Computed values

We ran HSE06 on Mn4Ir2Rh4Pt2AlGa3 (Fmm2) and found that its net magnetic moment is 1.17 μB per atom.
When the (110) NpSb₂ surface (Cmce) (4.3 Å film) is calculated with PBEsol+SOC, the net magnetic moment is 1.20 μB per atom.